Calculated properties

gallium nitride, (Fe<sub>Ga</sub> + F<sub>N</sub>) complex, charge +2, spin 5/2, about Cs symmetry, nucleus: N with 1 Fe at 1.92 Å and 3 Ga at 1.95 to 1.97 Å, 1.92 Å from the atom with the most spin by PBEsol on HSE06 geometries → isotropic ¹⁴N hyperfine coupling a 3.89 MHz, axial ¹⁴N hyperfine coupling b (A∥ = a + 2b) 0.83 MHz, quadrupole coupling eQVzz/h of ¹⁴N -0.72 MHz, net spin on the atom (in its Voronoi cell) 0.234 electrons
h-BN (space group P63/mmc), Al on B's site next to Al on B's site, at the measured lattice, charge +1, spin 1/2, about C2 symmetry, nucleus: N with 2 B at 1.42 to 1.43 Å and 1 Al at 1.77 Å, 2.63 Å from the atom with the most spin, mean of 2 alike by r2SCAN on HSE06 geometries (remark: in a test radical the isotropic part was over 25% off the all-electron value) → isotropic ¹⁴N hyperfine coupling a 12.1 MHz, axial ¹⁴N hyperfine coupling b (A∥ = a + 2b) 5.68 MHz
β-Si3N4 (space group P63/m), Hg on Si's site, charge 0, spin 1, about Cs symmetry, nucleus: N with 2 Si at 1.73 Å and 1 Hg at 2.16 Å, with the most spin by HSE → isotropic ¹⁴N hyperfine coupling a 13.6 MHz, axial ¹⁴N hyperfine coupling b (A∥ = a + 2b) 17.9 MHz, quadrupole coupling eQVzz/h of ¹⁴N 4.39 MHz, field-gradient asymmetry η 0.47, net spin on the atom (in its Voronoi cell) 0.738 electrons, net s spin on the atom (in its PAW sphere) 0.019 electrons
wurtzite AlN (space group P63mc), Ge on Al's site next to Si on Al's site, charge -1, spin 1/2, about Cs symmetry, nucleus: N with 1 Si at 1.68 Å and 2 Al at 1.84 Å, 2.62 Å from the atom with the most spin by HSE (remark: this charge is never the stable one) → isotropic ¹⁴N hyperfine coupling a 32.5 MHz, axial ¹⁴N hyperfine coupling b (A∥ = a + 2b) 3.42 MHz, quadrupole coupling eQVzz/h of ¹⁴N 0.98 MHz, field-gradient asymmetry η 0.69, net spin on the atom (in its Voronoi cell) 0.081 electrons, net s spin on the atom (in its PAW sphere) 0.011 electrons
sinoite (disilicon dinitride oxide), Ni<sub>Si</sub> defect, charge +1, spin 5/2, about C1 symmetry, nucleus: N with 2 Si at 1.75 Å and 1 Ni at 1.85 Å, 1.85 Å from the atom with the most spin by HSE → isotropic ¹⁴N hyperfine coupling a 10.6 MHz, axial ¹⁴N hyperfine coupling b (A∥ = a + 2b) 5.47 MHz, quadrupole coupling eQVzz/h of ¹⁴N 3.16 MHz, field-gradient asymmetry η 0.19, net spin on the atom (in its Voronoi cell) 0.752 electrons, net s spin on the atom (in its PAW sphere) 0.027 electrons